DFT results

With DFT (r2SCAN), we obtain for the (111) surface of Os3Ge7 (Im-3m) (remark: perhaps lowered by a distortion) a surface energy γ of 1.21 J/m2.
Calculations on the (110) face of ordered Ga0.875Al0.125Sb (#216) with DFT (r2SCAN) yield a surface energy γ of 0.58 J/m2.